{"compound": "SrSc₂PbO₆", "space_group": "P4/mmm, #123", "method": "PW91", "theoretical energy gap [eV]": 0.0}
{"compound": "Pb₃Ge₅", "space_group": "P3m1, #156", "system": "in the unit cell of Sn₃Ge₅", "method": "LDA", "theoretical energy gap [eV]": 0.0}